Compound & Symmetry & Functional & Vacuum work function [eV] \\
\hline
tetragonal GeHf$_3$(210) surface & #86 & r2SCAN+rVV10 & 3.63 \\
orthorhombic NbRhSi(012) surface & #62 & r²SCAN & 4.34 \\
rhombohedral CoLu$_2$Ru$_3$(01$\bar{1}$2) surface & #166 & r²SCAN & 3.68 \\
rhombohedral N$_2$Ti$_3$(11$\bar{2}$3) surface & #167 & r²SCAN & 3.92 \\